We ran GGA-PBE on PbWO5 (lead tungsten oxide) [Pm, monoclinic] (fixed SnWO5 cell) and found that its calculated E_g^dir is 1.175 eV. We ran PET-OMat-S (machine-learned potential) on W2MoO9 [Cmmm] (+1% biaxial strain in the (010) plane) and found that its mean atomic volume is 15.8 Å^3/atom. When FeBi2S4 (iron bismuth sulfide) [Pnma, orthorhombic] (at 3 GPa) is calculated with r²SCAN (remark: doubtful), the mean atomic volume is 20.0 Å^3/atom. When HfO2 [P42/mnm] (on the lattice of VO2) is calculated with HSE, the calculated E_g^dir is 5.664 eV. In the lab, unstrained HfO2 (phase not stated) shows a smallest direct gap of 5.9 eV.